Simulation summary

the reaction Ir(C2H4)2(acac)* → Ir(C2H4)(acac)* + C2H4* on Ir(111) precovered with 5.6 CO per nm², 1.61 nm² cell, acac: acetylacetonate by harmonic transition-state theory on rev-vdW-DF2 (remark: this method missed its lab check on clean surfaces' barriers; may be too fast, as any rise to the separated fragments isn't counted) => decadic logarithm of the forward rate coefficient in s⁻¹ at 200 °C 6.3, decadic logarithm of the forward rate coefficient in s⁻¹ at 300 °C 7.5, decadic logarithm of the forward rate coefficient in s⁻¹ at 400 °C 8.4, log10 of the reactive sticking probability at 300 °C, assuming no blocking by the layer 0.0
the reaction Rh(MeCp)* + O* → Rh* + cyclo[C(CH3)(O)CHCHCHCH]* on Rh(100) by harmonic transition-state theory on rev-vdW-DF2 (remark: this method missed its lab check on barriers; a ligand is bound by another atom than usual; an adsorbate's ring lies on the surface, and has nearly left its metal; the saddle is only one stage's, and another may be higher; DFT didn't follow the whole path) => log10 k_fwd (s⁻¹ per site, unit coverages) at 200 °C -7.1, log10 k_fwd (s⁻¹ per site, unit coverages) at 300 °C -3.6, log10 k_fwd (s⁻¹ per site, unit coverages) at 400 °C -1.2
the reaction AlH3(N(CH3)3)* → AlH2(N(CH3)3)* + H* on Ru(0001) precovered with 2.5 acac per nm², 1.59 nm² cell, acac: acetylacetonate by harmonic transition-state theory on rev-vdW-DF2 (remark: this method missed its lab check on clean surfaces' barriers; may be too fast, as any rise to the separated fragments isn't counted) => decadic logarithm of the forward rate coefficient in s⁻¹ at 200 °C 10.8, decadic logarithm of the forward rate coefficient in s⁻¹ at 300 °C 11.3, decadic logarithm of the forward rate coefficient in s⁻¹ at 400 °C 11.7, log10 of the reactive sticking probability at 300 °C, assuming no blocking by the layer 0.0
the reaction MoO2(acac)2* → MoO2(acac)* + acac* on Mo(110) precovered with 9.1 CO per nm², 1.75 nm² cell, acac: acetylacetonate by harmonic transition-state theory on optB88-vdW//rev-vdW-DF2 (remark: the same calculation in rev-vdW-DF2 missed its lab check on clean surfaces' barriers; DFT didn't follow the whole path; may be too fast, as any rise to the separated fragments isn't counted) => decadic logarithm of the forward rate coefficient in s⁻¹ at 200 °C -1.5, decadic logarithm of the forward rate coefficient in s⁻¹ at 300 °C 1.1, decadic logarithm of the forward rate coefficient in s⁻¹ at 400 °C 3.0, log10 of the reactive sticking probability at 300 °C, assuming no blocking by the layer 0.0